Computed values

LiBiIn2O6 (R3) by r²SCAN -> electron effective mass 0.27 electron masses
Ce2Np2S7 (Imm2) by r²SCAN -> states at the Fermi level per eV per atom of its element (Ce 5d) 0.062, states at the Fermi level per eV per atom of its element (Ce 4f) 2.47, states at the Fermi level per eV per atom of its element (Np 6d) 0.093, states at the Fermi level per eV per atom of its element (Np 5f) 1.22, states at the Fermi level per eV per atom of its element (S 3p) 0.095
PtRhSe4 (P2/m) by r2SCAN+rVV10 -> interband ε2 (0.5 eV) 8.6, interband ε2 (0.75 eV) 20, interband ε2 (1 eV) 30, interband ε2 (1.25 eV) 22, interband ε2 (1.5 eV) 18, interband ε2 (2 eV) 19
LiInMo3O8 (P3m1) by r2SCAN+U -> electron effective mass 4.90 electron masses
Na2Ag2CuCl6 (C2/m) by HSE -> computed least direct gap 1.73 eV
Sc3CoCu2 (Cmmm) by r²SCAN -> largest spin moment within a sphere 1.33 μB
CdCo2Br6 (C2/m) by HSE -> computed band gap 3.73 eV
CsYGeI6 (P312) by r2SCAN+rVV10 -> nearest neighbours (Ge–I) 2.99 Å, nearest neighbours (Y–I) 3.02 Å, nearest neighbours (Cs–I) 3.76 Å